{"compound": "KMo4O6", "space_group": "P4/mbm", "method": "DFT (r2SCAN)", "E_form [eV per atom]": -1.94}
{"compound": "AuHg2", "space_group": "I4/mcm", "method": "DFT (r2SCAN)", "bulk elastic modulus [GPa]": 62}
{"compound": "Ge2Ta2Tc5", "space_group": "P3m1", "method": "DFT (r2SCAN)", "E_form [eV per atom]": -0.33}
{"compound": "Ca3CoHf6O28Ti5Y", "space_group": "P1", "method": "r2SCAN+rVV10", "magnetization M [μB/atom]": 0.00}